DFT results

Formula & Space group & Case & Theory & Remark & Result \\
\hline
pyrite-type cadmium peroxide & - & F at the O position, on 1 of 16 sublattice sites & r²SCAN & - & ΔE$_{sub}$ -1.59 eV \\
intermetallic ZrHf$_{2}$Ta$_{2}$Co & No. 119 & - & PBEsol & - & density ρ 13.26 g/cm3; mean NN distance 2.812 Å; lattice parameter a 4.438 Å; c 22.10 Å; average distance from Hf to its 12 nearest neighbors 2.976 Å; average distance from Ta to its 12 nearest neighbors 2.975 Å \\
intermetallic Rh$_{7}$In & No. 225 & Cd at the In position, on 1 of 4 sublattice sites & LDA & - & DOS within ~0.4 eV of E$_{F}$ 1.139 states/eV per atom \\
AgGaTe2 & P21/c & (010) surface, 8.2 Å film & BEEF-vdW & doubtful: it includes the strain energy of another functional's geometry & surface energy σ 0.22 J/m^2 \\
MgZn$_{2}$O$_{3}$ (magnesium zinc oxide) & No. 38 & Al at the Zn position (site 3 of 4), on 1 of 8 sublattice sites & MS0 & doubtful: it includes the strain energy of another functional's geometry & ΔE$_{sub}$ -2.37 eV \\
Br6 Cd1 Sb1 Tl1 & No. 149 & neutral interstitial H, supercell size: 27 atoms & r²SCAN & - & displacement d$_{max}$ of the most displaced host atom 0.976 Å \\
MgHfN2 & R-3m & - & r²SCAN & - & B$_{0}$ 203 GPa \\
intermetallic FeCo$_{2}$Al$_{3}$(1 1 0) surface & No. 123 & d$_{slab}$ = 8.0 Å & PBEsol & - & mean NN distance 2.411 Å; extent of the slab's atomic coordinates along the surface normal 6.393 Å; minimum atomic pair distance r$_{min}$ 2.389 Å \\
monoclinic ZrO2 & P21/c & Mn substituting for Zr, 1 in 8 & r²SCAN & - & ΔE$_{sub}$ 6.24 eV \\
CoGaGe & P4/nmm & - & LDA & doubtful & elastic tensor component C$_{44}$ 79.07 GPa; ν$_{H}$ 0.259; isotropic aggregate V$_{P}$ 5.370 km/s; transverse elastic wave velocity in the polycrystal 3.064 km/s; Debye characteristic temperature from elastic data 426.0 K \\
GdCoSi3 & I4mm & - & PBEsol+DMFT & - & largest paramagnetic-state d-shell local moment at long times 0.000 μ_B; maximum short-time (τ = 0) d-shell moment 1.310 μ_B; ratio of the quasiparticle effective mass to the band mass 1.074 \\
TaW$_{2}$MoS$_{8}$ (tantalum tungsten molybdenum sulfide) & No. 1 & neutral S antisite on the W site (site 1 of 2), supercell size: 24 atoms & HSE06+D3(BJ) & - & DOS within ~0.4 eV of E$_{F}$ 0.106 states/eV per atom \\